{"compound": "gold monoselenide (AuSe)", "space_group": "C2/m", "system": "(010) surface, 5.6 Å thick film", "method": "PBE", "mean density of states in a window of roughly ±0.2 eV centred on EF [states/eV per atom]": 0.402}
{"compound": "Zn2MgSe3", "space_group": "P3m1", "system": "neutral vacancy on the Mg sublattice, supercell of 24 atoms", "method": "r²SCAN", "remark": "doubtful: the moment doesn't fit the electron count, so bands are partly filled on this k-mesh", "computed maximum gap around the Fermi energy [eV]": 1.857, "computed E_LUMO − E_HOMO [eV]": 0.000}